First-principles data

r2SCAN predicts that ScAg3Hg2 (P21/m) has a crystal density of 11.14 g/cm3, a decomposition energy (negative if stable) of 21 meV/atom, a cohesive energy per atom of 2.43 eV atom⁻¹ and a DOS(EF) of 0.37 per eV per atom. r2SCAN+rVV10 gives PtZrSbS4Br3 (P-1) a crystal density of 4.80 g/cm3, a decomposition energy (negative if stable) of 95 meV/atom and a cohesive energy per atom of 4.00 eV atom⁻¹. r2SCAN+rVV10 predicts that rhombohedral AgW₁₉Te₆Se₃₂ (R3) has a crystal density of 8.77 g/cm3, a cohesive energy per atom of 5.02 eV atom⁻¹ and a DOS(EF) of 0.165 per eV per atom. r2SCAN gives Ba3Sc4O9 (R-3) a crystal density of 5.30 g/cm3, a decomposition energy (negative if stable) of -15 meV/atom and a cohesive energy per atom of 6.51 eV atom⁻¹.